DFT results

gas-phase reaction Al(CH3)F2 → AlF + CH3F by r2SCAN+rVV10//PBE0-D3(BJ) (remark: not checked against measurements) → ΔH_rxn at 298 K 357.7 kJ/mol